First-principles data

Q: What does LAK on r2SCAN geometries give for an O atom (bonded to 1 In and 3 Zn; 2.81 Å from the defect) at an O vacancy (charge +2; the missing O was bonded to 1 In, 1 Ga and 1 Zn; nearest metals In at 1.8 Å, Zn at 2.1 Å, Ga at 2.5 Å, Zn at 2.8 Å and Zn at 3.1 Å) in low-density a-InGaZnO4 model with ρ = 5.24 g·cm⁻³ (remark: such values missed their lab check; a learned potential made the glass; includes a lasting rearrangement of the glass)?
A: The NQCC C_Q for ¹⁷O is 1.65 MHz.

Q: What does r²SCAN give for an O atom (bonded to 1 In, 1 Ga and 2 Zn at 1.86 to 2.24 Å) in amorphous mixed oxide of indium, gallium and zinc in the atomic proportions 4:2:3 (defect-free quenched configuration #2) (remark: such values missed their lab check; a learned potential made the glass)?
A: The NQCC C_Q for ¹⁷O is 3.60 MHz and the asymmetry parameter η of the electric field gradient tensor is 0.63.